First-principles data

* HfTi$_{2}$Al$_{4}$(101) surface (space group I4/mmm), 8.3 Å thick film: r2SCAN+SOC surface energy γ 1.84 J/m2